Within DFT-HSE06, PmCl2F (R3m) (remark: 4f levels left out) is found to have a calculated VBM–CBM gap of 5.64 eV.
imiterite (HgAg2S2) was studied in DFT-HSE06, where its calculated VBM–CBM gap equals 1.46 eV.
V2OF7 (Pc) was studied in DFT-HSE06, where its calculated VBM–CBM gap equals 3.11 eV.
Within DFT-HSE06, TbFe3B4O12 (P3121) (remark: 4f levels left out) is found to have a calculated VBM–CBM gap of 3.77 eV.
Within DFT-HSE06, Cu3ErPb2Sr2O8 (P4/mmm) (remark: 4f levels left out) is found to have a calculated VBM–CBM gap of 2.20 eV.
Within DFT-HSE06, Tl2Fe(SeO3)2 (C2/m) is found to have a calculated VBM–CBM gap of 1.66 eV.
AuCs2F6 (I4/mmm) was studied in DFT-HSE06, where its calculated VBM–CBM gap equals 2.15 eV.
erythrosiderite (K2FeCl5·H2O) was studied in DFT-HSE06, where its calculated VBM–CBM gap equals 3.20 eV.
Within DFT-HSE06, Co4Ge5 (P-4c2) is found to have a calculated VBM–CBM gap of 0.00 eV.
Cs2NaMnC6N6 (P21/c) was studied in DFT-r2SCAN, where its calculated VBM–CBM gap equals 0.71 eV.
Within DFT-HSE06, La2SrO4 (Pnma) is found to have a calculated VBM–CBM gap of 4.71 eV.
Within DFT-HSE06, Zr2S (Pnma) is found to have a calculated VBM–CBM gap of 0.00 eV.